First-principles data

Q: What does PET-OMat-S (machine-learned potential) give for orthorhombic MnNiGe (+1.2% uniaxial strain along [010])?
A: The strain-induced change in total energy is 0.465 meV/atom and the uniaxial stress σ (positive in tension) is 0.974 GPa.

Q: What does DFT (PBE) give for orthorhombic Ge2BiSb3Se8 (C222, #21)?
A: The E_f is -0.18 eV atom⁻¹.